Calculated properties

Compound & Symmetry & Theory & Remark & ω$_{max}$(Γ) of the simulation cell [cm⁻¹] \\
\hline
Ag$_{2}$CrInO$_{4}$ & C2/m, #12 & PET-OMat-S (machine-learned potential) & not the ground state & 631.4 \\